LAK + Boltzmann transport with a constant mean free path predicts that monoclinic TaNi2Te3 (P21/m) (r2SCAN-relaxed structure, b < a < c) (remark: the same calculation in r2SCAN missed its lab check; without dispersion, so weakly bound layers or chains may lie too far apart; the mean Hall coefficient's sign depends on the scattering that is assumed; so anisotropic that a polycrystal's value can lie far from the mean; numerically unsure, as it hardly conducts in one direction) has an ordinary weak-field Hall coefficient at 295 K (negative if electron-like) (averaged over directions) of 9.37 ×10⁻¹⁰ m³/C.

r2SCAN + Boltzmann transport with a constant mean free path gives orthorhombic YNiGe2 (Cmcm) (r²SCAN meta-GGA geometry, axes labelled b, c, a from longest to shortest) (remark: this method missed its lab check; a component's sign depends on the scattering that is assumed) an ordinary weak-field Hall coefficient at 295 K (negative if electron-like) (field along a) of 5.19 ×10⁻¹⁰ m³/C, an ordinary weak-field Hall coefficient at 295 K (negative if electron-like) (field along b) of 2.18 ×10⁻¹⁰ m³/C, an ordinary weak-field Hall coefficient at 295 K (negative if electron-like) (field along c) of -0.077 ×10⁻¹⁰ m³/C and an ordinary weak-field Hall coefficient at 295 K (negative if electron-like) (averaged over directions) of 2.43 ×10⁻¹⁰ m³/C.

LAK + Boltzmann transport with a constant mean free path predicts that tetragonal LuB4 (P4/mbm) (after r2SCAN structural relaxation) (remark: the same calculation in r2SCAN missed its lab check; so anisotropic that a polycrystal's value can lie far from the mean) has an ordinary weak-field Hall coefficient at 295 K (negative if electron-like) (field along a) of -1.65 ×10⁻¹⁰ m³/C, an ordinary weak-field Hall coefficient at 295 K (negative if electron-like) (field along c) of -11.0 ×10⁻¹⁰ m³/C and an ordinary weak-field Hall coefficient at 295 K (negative if electron-like) (averaged over directions) of -4.77 ×10⁻¹⁰ m³/C.

LAK + Boltzmann transport with a constant relaxation time predicts that Sc4BCl6 (Pbam) (r2SCAN structure, axes c < a < b) (remark: the same calculation in r2SCAN missed its lab check on Hall coefficients for a constant mean free path; so anisotropic that a polycrystal's value can lie far from the mean) has an ordinary weak-field Hall coefficient at 295 K (negative if electron-like) (field along a) of -13.8 ×10⁻¹⁰ m³/C, an ordinary weak-field Hall coefficient at 295 K (negative if electron-like) (field along b) of -13.9 ×10⁻¹⁰ m³/C, an ordinary weak-field Hall coefficient at 295 K (negative if electron-like) (field along c) of -123 ×10⁻¹⁰ m³/C and an ordinary weak-field Hall coefficient at 295 K (negative if electron-like) (averaged over directions) of -50.2 ×10⁻¹⁰ m³/C.

LAK + Boltzmann transport with a constant mean free path gives YPb2 (Cmcm) (r2SCAN structure, axes c < a < b) (remark: the same calculation in r2SCAN missed its lab check; a component's sign depends on the scattering that is assumed) an ordinary weak-field Hall coefficient at 295 K (negative if electron-like) (field along a) of -0.289 ×10⁻¹⁰ m³/C, an ordinary weak-field Hall coefficient at 295 K (negative if electron-like) (field along b) of -0.719 ×10⁻¹⁰ m³/C, an ordinary weak-field Hall coefficient at 295 K (negative if electron-like) (field along c) of 0.112 ×10⁻¹⁰ m³/C and an ordinary weak-field Hall coefficient at 295 K (negative if electron-like) (averaged over directions) of -0.299 ×10⁻¹⁰ m³/C.

r2SCAN + SOC + Boltzmann transport with a constant relaxation time predicts that hexagonal LuPtP (P-6m2) (after r2SCAN structural relaxation) (remark: the same calculation in r2SCAN missed its lab check on Hall coefficients for a constant mean free path; the lattice has imaginary phonons at 295 K in one or more functionals; a component's sign depends on the scattering that is assumed) has an ordinary weak-field Hall coefficient at 295 K (negative if electron-like) (field along a) of -0.034 ×10⁻¹⁰ m³/C, an ordinary weak-field Hall coefficient at 295 K (negative if electron-like) (field along c) of 11.3 ×10⁻¹⁰ m³/C and an ordinary weak-field Hall coefficient at 295 K (negative if electron-like) (averaged over directions) of 3.73 ×10⁻¹⁰ m³/C.

r2SCAN + Boltzmann transport with a constant mean free path gives orthorhombic TaRuSi (Ima2) (r2SCAN-relaxed structure, c < a < b) (remark: this method missed its lab check; so anisotropic that a polycrystal's value can lie far from the mean) an ordinary weak-field Hall coefficient at 295 K (negative if electron-like) (field along a) of -16.7 ×10⁻¹⁰ m³/C, an ordinary weak-field Hall coefficient at 295 K (negative if electron-like) (field along b) of -5.24 ×10⁻¹⁰ m³/C, an ordinary weak-field Hall coefficient at 295 K (negative if electron-like) (field along c) of -3.50 ×10⁻¹⁰ m³/C and an ordinary weak-field Hall coefficient at 295 K (negative if electron-like) (averaged over directions) of -8.50 ×10⁻¹⁰ m³/C.

PBEsol + Boltzmann transport with a constant relaxation time gives cubic Laves phase Al2Lu (after r2SCAN structural relaxation) (remark: the same calculation in r2SCAN missed its lab check on Hall coefficients for a constant mean free path) an ordinary weak-field Hall coefficient at 295 K (negative if electron-like) of 3.53 ×10⁻¹⁰ m³/C.